PbSrZr2O6 (P4mm); GGA-PBE; mass density 6.436 g/cm³; mean NN distance 2.164 angstrom; a-axis lattice constant 4.158 angstrom; length of lattice vector c 8.556 angstrom; average distance from the Zr site to its 6 nearest neighbors 2.111 angstrom
Nb3V2N5 (R-3m), at 2 GPa; GGA-PBEsol; V/N 9.6 Å³/atom
ordered Sn0.125Ge0.75Si0.125 (P3m1, trigonal), uniaxially strained by +1.5% along [0001]; GGA-PBEsol; mean lateral strain ε_lat -0.255 %
Na2LaNdO4 (I-4m2, tetragonal); r2SCAN+D4 (remark: doubtful: it includes the strain energy of another functional's geometry); heat of formation -3.00 eV atom⁻¹
ZrTi3Nb2N6 (P4/mmm); r²SCAN; V/N 10.4 Å³/atom
Sc5InN6 (P4/mmm, tetragonal); PBE0; calculated energy band gap 1.87 eV
CdZn2Te3 (Cm, monoclinic), Cm atomic arrangement with 50% mixed pairs; PET-OMat-S (machine-learned potential); total energy with respect to the Cm configuration with 44% unlike-atom pairs -5.788 meV atom⁻¹
Mg2ZnO3 (Immm, orthorhombic), biaxial ε∥ = +3%, (001) plane; CHGNet 0.3.0+D3(BJ) (machine-learned potential); V/N 9.9 Å³/atom